Simulation summary

Nb4N3 (space group No. 139), F diffusing interstitially, at rest F takes a site of N and pushes that atom out, in the fastest direction, nearly isotropic, under 1 bar of F2, as if the solution stayed dilute and no compound formed by RPBE + harmonic transition-state theory on rescaled r²SCAN geometries and vibrations (remark: not checked against measurements; the lowest interstitial has a host atom off its site, which may take a high barrier to reach; beyond the dilute limit, so only a formal value) → log₁₀[Φ/(atoms m⁻¹ s⁻¹)] at 100 °C -12.8, log₁₀[Φ/(atoms m⁻¹ s⁻¹)] at 400 °C 1.1, log₁₀[Φ/(atoms m⁻¹ s⁻¹)] at 800 °C 7.6
VN (space group No. 187), Cl diffusing interstitially, at rest Cl takes a site of N and pushes that atom out, in the fastest direction, along [001], under 1 bar each of HCl and H2, as if the solution stayed dilute and no compound formed by r²SCAN+rVV10 + harmonic transition-state theory on rescaled r²SCAN geometries and vibrations (remark: not checked against measurements; the lowest interstitial has a host atom off its site, which may take a high barrier to reach; in the undisturbed crystal it would dissolve less, bind to vacancies much more strongly and perhaps move faster; the small cell strains the interstitial, raising its energy; the small cell strains the saddle, raising its energy; one saddle of the network is mostly a move of host atoms, with an assumed prefactor; a lower path may have been missed) → log₁₀[Φ/(atoms m⁻¹ s⁻¹)] at 100 °C -181.8, log₁₀[Φ/(atoms m⁻¹ s⁻¹)] at 400 °C -93.1, log₁₀[Φ/(atoms m⁻¹ s⁻¹)] at 800 °C -51.8
Os (space group No. 194), F diffusing interstitially, in the fastest direction, along [001], under 1 bar each of HF and H2, as if the solution stayed dilute and no compound formed by r²SCAN + harmonic transition-state theory (remark: not checked against measurements; reaching this path from the most stable site may cost more) → log₁₀[Φ/(atoms m⁻¹ s⁻¹)] at 100 °C -101.4, log₁₀[Φ/(atoms m⁻¹ s⁻¹)] at 400 °C -48.3, log₁₀[Φ/(atoms m⁻¹ s⁻¹)] at 800 °C -23.5
NbC (space group No. 225), F diffusing interstitially, at rest F takes a site of C and pushes that atom out, under 1 bar each of HF and H2, as if the solution stayed dilute and no compound formed by PBEsol + harmonic transition-state theory on rescaled r²SCAN geometries and vibrations (remark: not checked against measurements; the defect's cell may have distorted, which slightly raises its energy; one saddle of the network is mostly a move of host atoms, with an assumed prefactor) → log₁₀[Φ/(atoms m⁻¹ s⁻¹)] at 100 °C -71.3, log₁₀[Φ/(atoms m⁻¹ s⁻¹)] at 400 °C -31.8, log₁₀[Φ/(atoms m⁻¹ s⁻¹)] at 800 °C -13.3